Computed values

compound  method  remark  thermochemical threshold energy at 0 K [eV]
the gas-phase dissociative ionization e⁻ + AlMe(NiPr2) → AlMe + NiPr2⁺ (rearranged) + 2 e⁻  PBE0-D3(BJ)//ωB97X-D3(BJ)  not checked against measurements  7.50